{"compound": "Sn(OMe)4 adsorbed on α-cristobalite SiO2(101) with 4.9 single silanols per nm²", "system": "coverage 0.61 per nm², intact", "method": "RPBE-D3//r2SCAN+rVV10", "remark": "the same calculation in r2SCAN+rVV10 missed its lab check", "ΔE_ads (negative means binding) [eV]": -1.01}
{"compound": "InGaZnO4 quenched into the amorphous state at 270 K ps⁻¹", "system": "In atom (bonded to 6 O at 2.11 to 2.27 Å), non-defective cell, melt-quench realization 1", "method": "LAK on r2SCAN geometries", "remark": "such values missed their lab check, which had only other elements; a learned potential made the glass", "quadrupole coupling constant C_Q of ¹¹⁵In [MHz]": 266}
{"compound": "breakdown of CH2CO already adsorbed on ruthenium (10-11) into CH2* and CO*", "method": "optB88-vdW//rev-vdW-DF2", "remark": "the same calculation in rev-vdW-DF2 missed its lab check; the saddle is mainly another motion than the bond's breaking", "E_a from the adsorbed reactant [eV]": 0.94, "transition-state energy relative to the gas-phase reactant [eV]": -1.55}
{"compound": "Mo(110) surface with a 1/2 ML (2×1) oxygen overlayer in threefold sites", "system": "Al atom (in C4H10Al; bonded to 2 C, and to 2 O of the surface) of reacted AlEt3 (split into C4H10Al (on O) and C2H5 (on Mo)), adsorption density 0.89 nm⁻²", "method": "r2SCAN ΔSCF on r2SCAN+rVV10 geometries", "remark": "not checked against measurements; other products may be lower", "core-level Al 2p3/2 binding-energy shift (relative to Al bonded to 3 C in gaseous AlEt3, after adding the adsorbate-free surface's work function) [eV]": -0.75, "initial-state part of the Al 2p3/2 shift (relative to Al bonded to 3 C in gaseous AlEt3, after adding the adsorbate-free surface's work function) [eV]": 1.20, "final-state (screening) part of the Al 2p3/2 shift (relative to Al bonded to 3 C in gaseous AlEt3, after adding the adsorbate-free surface's work function) [eV]": -1.95}
{"compound": "free-standing (111) slab of polar orthorhombic (Pca21) HfO2 with 5 cation layers", "system": "c as the polar axis, uptake of 3 H2O per surface in a 45 Å² cell", "method": "r2SCAN+rVV10", "remark": "not checked against measurements", "mean bond distance to the cations for 2-coordinate OH on the negatively polarised face [Å]": 2.11, "mean q_Bader of OH bound to 2 cations (P− surface) [e]": -0.67, "average cation–H2O bond length for 1-fold coordinated H2O on the negative polar surface [Å]": 2.31, "average net Bader charge of 1-fold cation-coordinated H2O at the negative polar surface [e]": 0.03}
{"compound": "Sn in place of one Ti atom 1.3 Å below the Al-terminated γ-TiAl(110) surface", "system": "indices of the four-atom cell", "method": "BEEF-vdW on rescaled rev-vdW-DF2 geometries", "remark": "the same calculation in rev-vdW-DF2 missed its lab check on pure metals", "substitution energy referenced to solid α-Sn and solid Ti [eV]": 0.16, "energy change on moving the impurity to this site from an equivalent site 4.2 Å below the surface [eV]": -0.86}